Calculations on Ge3 Mo2 (C2/m, no. 12) (same cell size and shape as Ta₂Ge₃) with N12 yield a theoretical bandgap of 0.0 eV.